DFT results

ferroelectric Pca2_1 Hf$_{0.5}$Zr$_{0.5}$O$_{2}$(001) film sandwiched between Ti-terminated TiN(111) electrodes under short-circuit conditions, 8 cation planes thick, ordered alloy, rock-salt TiN strained to fit the film, abrupt single-domain model, polarization counted from cubic fluorite, with 1/6 O removed for each outermost cation at its top interface, polarized away from the top interface, at the interface that the polarization points toward by r2SCAN+rVV10 (remark: not checked against measurements; the film became distorted at an interface; the film reconstructed here) → areal density of contacts from the film's Zr to the electrode's Ti 13.9 per nm², shortest length of contacts from the film's Zr to the electrode's Ti 2.89 Å, mean length of contacts from the film's Zr to the electrode's Ti 3.37 Å